Computed values

* a-InGaZnO4 model prepared by cooling at 3 K/ps, In atom (bonded to 5 O; to 6 O without the defect; 2.57 Å from the defect) at an O vacancy holding two H (charge +2; as one H on metal and a hydroxyl; the missing O was bonded to 1 In, 1 Ga and 2 Zn; nearest metals Ga at 1.9 Å, Zn at 2.1 Å, Zn at 2.5 Å, In at 2.6 Å and Ga at 3.5 Å): DFT (r2SCAN) (remark: such values missed their lab check, which had only other elements; a learned potential made the glass; includes a lasting rearrangement of the glass) ¹¹⁵In nuclear quadrupole coupling constant (C_Q) -436 MHz, electric field gradient asymmetry parameter 0.51